{"compound": "NbNi₃", "system": "(001)-oriented film, about 14 Å thick, with Sb for the outermost Nb", "method": "hybrid DFT (HSE06)", "calculated band gap [eV]": 0.0}
{"compound": "Sc4Ru3Fe", "space_group": "I4/mmm", "system": "(100) surface, 6.7 Å film", "method": "DFT-PBEsol", "density of states within about 0.2 eV of the Fermi energy [states/eV per atom]": 1.270, "spin polarisation in the vicinity of the Fermi level [%]": -40.10, "largest single-site spin moment (m_max) [μB]": 2.397}
{"compound": "Cs2ZrCl6", "space_group": "Fm-3m", "system": "(111) surface, 12.0 Å film", "method": "DFT-PBEsol", "electron affinity χ [eV]": 3.1}
{"compound": "orthorhombic Sc₃S₄", "space_group": "Cmmm", "system": "P-for-S substitution (P_S) (4-fold site), 6.25% P", "method": "LAK", "density of states within about 0.4 eV of the Fermi energy [states/eV per atom]": 0.240}